[r²SCAN+rVV10] surface-hydroxylated m-HfO2(-111) (2.3 OH_t and 2.3 OH_br per nm²), surface Hf atom (bonded to 6 O, and to N of the adsorbate; 1.5 Å below the adsorbate-free surface's top heavy atom; one of 2 alike) beside the adsorbed product of the step O-H* + W(NtBu)2(NMe2)2 → O-W(NtBu)2(NMe2)* + HNMe2, at a coverage of 0.76/nm² (remark: the product may have lower forms): d_min(Hf–O) = 2.05 Å, d_max(Hf–O) = 2.22 Å, r(Hf_surf–N_ads) = 2.29 Å